r²SCAN predicts that orthorhombic Ta3N5 (-1.5% uniaxial strain parallel to [100]) has a longest distance from N to its first shell of neighbours of 2.268 Å and a mean transverse strain of 0.542 %.